Simulation summary

According to SevenNet-l3i5 (machine-learned potential), CeZrPd2Sb2 (C2/m) (-3% uniaxial strain along [11-20]) has a frequency of the highest optical mode at Γ in the computed cell of 182.5 cm^-1, an E(ε) − E(0) of 5.936 meV/atom and a longitudinal stress in uniaxial tension (+) or compression (−) of -2.779 GPa.
According to HSE06, BaSrTiTe2Se2 (P21) has a frequency of the highest optical mode at Γ in the computed cell of 371.9 cm^-1.
At the r2SCAN level, CsRb2AuC4N4 (Cc) shows a frequency of the highest optical mode at Γ in the computed cell of 2140 cm^-1 and a formation energy referenced to the R3c phases of Cs$_{3}$AuC$_{4}$N$_{4}$ and Rb$_{3}$AuC$_{4}$N$_{4}$ of 1.429 meV/atom.
According to r2SCAN+D3(BJ), Al$_{3}$Cl$_{4}$InO$_{4}$ (Fmm2) has a frequency of the highest optical mode at Γ in the computed cell of 805.3 cm^-1 and a formation energy referenced to the Pmmn phases of InOCl and AlOCl of 40.24 meV/atom.
At the PET-OMAD-S (machine-learned potential) level, S$_{3}$Se$_{2}$Sn$_{4}$Sr (Imm2) shows a frequency of the highest optical mode at Γ in the computed cell of 221.9 cm^-1.
At the HSE06 level, InO$_{8}$Rh$_{2}$ScZn$_{2}$ (C2/m) shows a frequency of the highest optical mode at Γ in the computed cell of 650.2 cm^-1 and a formation energy referenced to the Imma phases of ScZnRhO$_{4}$ and InZnRhO$_{4}$ of 3.845 meV/atom.
According to PBEsol, tetragonal KRb3Sr4Bi3As (I4mm, No. 107) has a frequency of the highest optical mode at Γ in the computed cell of 150.5 cm^-1 and a formation energy referenced to the I4mm phases of KRb$_{3}$Sr$_{4}$Bi$_{4}$ and KRb$_{3}$Sr$_{4}$As$_{4}$ of 7.755 meV/atom.
According to PBEsol, cubic perovskite lithium metatantalate has a frequency of the highest optical mode at Γ in the computed cell of 995.2 cm^-1.